Simulation summary

## tetragonal CeRh2As2 (#129)
r²SCAN results
formation enthalpy: -1.03 eV/atom

## orthorhombic Sc2CoPtGa4 (#38)
r²SCAN results
magnetization M: 0.00 Bohr magnetons per atom

## cubic ScTiFe4 (#216)
r²SCAN results
real part of the relative permittivity at 633 nm: -5.9
ε″(633 nm): 32

## LiMn3(HSeO3)6(SeO3)2 (R-3)
HSE06 results
calculated smallest valence-to-conduction band separation at the same k-point: 3.27 eV